Simulation summary

## IrLiO6Pb2 (R3), Ga_{Pb} (site 2 of 2), 1 in 8
vdW-DF3-opt1 results
density of electronic states g(E) within roughly 0.4 eV on either side of the Fermi level: 0.388 states/eV per atom